compound & functional & remark & result \\
\hline
crystalline MoTiC2 deposited on Al2O3, interfacial oxygen 4.5 nm⁻² & DFT-r2SCAN & a learned potential made the glass & metal work function after separation from the dielectric 4.987 eV \\
W3Cr on amorphous HfSiO4 & DFT-r2SCAN & a learned potential made the glass & metal work function after separation from the dielectric 4.146 eV; rigid work of separation 1.927 J/m^2 \\